| Compound | Space group | Functional | Average volume per atom [Å^3/atom] |
|---|---|---|---|
| InAlP2 | P3m1 | PET-MAD-S 1.6 (machine-learned potential) | 23.0 |
| InAlPAs | P3m1 | r2SCAN | 24.2 |
| InGaP2 | Pmn21 | PET-OMat-S+D3(BJ) (machine-learned potential) | 22.7 |
| Ta5Sb2As2 | C2/m | PBEsol | 19.0 |